Simulation summary

Task: estimate the DFT-HSE06 result for rhombohedral MgSrSe$_{2}$(10$\bar{1}$0) surface (R$\bar{3}$m, rhombohedral) (9.5 Å thick) (remark: doubtful: the cells may differ in a second way, such as a distortion that only some of them made, so their differences needn't come from the stated change).
Answer: surface formation energy 0.69 J/m²

Q: What does DFT-PBEsol give for the (101) surface of MoIr (P4/mmm) (8.9 Å film)?
A: The surface formation energy is 2.82 J/m².

Task: estimate the DFT-HSE06 result for monoclinic Ga$_{4}$Au$_{2}$Sc$_{3}$(0 0 1) surface (C2/m, monoclinic) (7.3 Å thick) (remark: doubtful: it includes the strain energy of another functional's geometry).
Answer: surface formation energy 1.15 J/m²

Q: What does DFT-PBEsol give for monoclinic Sn$_{2}$InAu$_{8}$(0 0 1) surface (C2/m, monoclinic) (12.9 Å thick)?
A: The surface formation energy is 0.60 J/m².

Task: estimate the DFT (LDA) result for the (010) surface of CsHgFCl2 (P21/m) (4.5 Å film) (remark: doubtful: it includes the strain energy of another functional's geometry).
Answer: surface formation energy 0.20 J/m²

Q: What does DFT-PBEsol give for cubic Al$_{2}$Zr$_{3}$O(0 0 1) surface (P4$_{1}$32, cubic) (7.3 Å thick)?
A: The surface formation energy is 2.01 J/m².

Task: estimate the DFT-r2SCAN result for trigonal Pd$_{2}$IrMg$_{6}$(0001) surface (P$\bar{3}$m1, trigonal) (8.5 Å thick).
Answer: surface formation energy 1.04 J/m²

Q: What does PET-OMat-S (machine-learned potential) give for the (10-10) surface of LaScNi2Ga2 (P-3m1) (11.0 Å film)?
A: The surface formation energy is 1.48 J/m².

Q: What does DFT (LDA) give for orthorhombic CuAg$_{9}$(1 1 0) surface (Pmmm, orthorhombic) (9.3 Å thick) (remark: doubtful: it includes the strain energy of another functional's geometry)?
A: The surface formation energy is 1.22 J/m².

Q: What does DFT (LDA) give for rhombohedral Cu$_{2}$IrMg$_{4}$(0001) surface (R$\bar{3}$m, rhombohedral) (21.1 Å thick) (remark: doubtful: it includes the strain energy of another functional's geometry)?
A: The surface formation energy is 0.95 J/m².

Task: estimate the DFT-HSE06 result for orthorhombic AlYN$_{2}$(1 0 0) surface (Pna2$_{1}$, orthorhombic) (11.9 Å thick).
Answer: surface formation energy 1.46 J/m²

Task: estimate the DFT-r2SCAN result for the (001) surface of In2Al (C2/c) (13.3 Å film).
Answer: surface formation energy 0.51 J/m²